Compound  Case  Functional  Remark  Result
α-cristobalite SiO<sub>2</sub>(101) with 4.9 single Si-OH groups per nm²  reaction O-H* + SiMe3Cl + NMe3 → O-SiMe3* + NMe3·HCl (first ligand exchange), surface cell area 1.63 nm²  ωB97M-V//r²SCAN+rVV10  not checked against measurements  pre-reaction co-adsorption energy of both molecules, negative for binding -1.44 eV; ΔE<sub>rxn</sub> from the separated reactants to the separated products -0.91 eV; energy change from the separated reactants to the separated products, at the energetically preferred site found -0.99 eV; reaction energy from separated reactants to adsorbed products, before desorption -1.41 eV; desorption energy of the gas-phase product 0.49 eV
Si (elemental silicon)  interstitial Ta (Ta<sub>i</sub>), spin magnetic moments of 2 and 1 μB in charge states +1 and 0, respectively  HSE06 + one-dimensional multiphonon theory  the spin is unsure; from an extrapolated curve; other routes probably dominate; such values missed their lab check badly, and real capture can be far faster  σ<sub>n</sub>(T = 300 K) for direct multiphonon capture of an electron at a defect of charge +1 2.8e-19 cm²; σ<sub>n</sub>(T = 150 K) for direct multiphonon capture of an electron at a defect of charge +1 8.6e-21 cm²; σ<sub>n</sub>(T = 450 K) for direct multiphonon capture of an electron at a defect of charge +1 3.5e-18 cm²; electron capture coefficient C<sub>n</sub> at room temperature by direct multiphonon capture, initial charge state +1 5.8e-12 cm³/s; activation energy of the electron capture cross-section near 300 K, charge state +1 0.16 eV; direct multiphonon-emission cross section for valence-band hole capture at room temperature, q = 0 2.7e-24 cm²
reaction [Cu(C<sub>6</sub>H<sub>5</sub>O<sub>2</sub>)(H<sub>2</sub>O)<sub>3</sub>]⁺ ⇌ [Cu(C<sub>6</sub>H<sub>4</sub>O<sub>2</sub>)(H<sub>2</sub>O)<sub>2</sub>] + H<sub>2</sub>O + H⁺ in aqueous solution  ligand, in any protonation state: catecholate  ωB97M-V/SMD//B3LYP-D4 with no outer waters and a literature proton hydration energy  this method missed its lab check; the method's mean absolute error on like measurements is 4.1 log units; a ligand is largely a radical, so the oxidation state is only formal  ionisation constant pKa at 25 °C 4.3; standard Gibbs free energy of reaction at 25 °C 24.5 kJ/mol
Ba-doped antipolar orthorhombic Pbca ZrO<sub>2</sub> with 3.12% Ba on the cation sites and 1.56% charge-compensating O vacancies on the O sites  ε<sub>xx</sub> = ε<sub>yy</sub> = 0% referred to the polar phase's (001) plane, this phase's own lowest-energy orientation, one SQS realization, Zr<sub>31</sub>BaO<sub>63</sub>  HSE06 on r²SCAN+rVV10 geometries  not checked against measurements  energy relative to the polar orthorhombic Pca2_1 film -7.9 meV per formula unit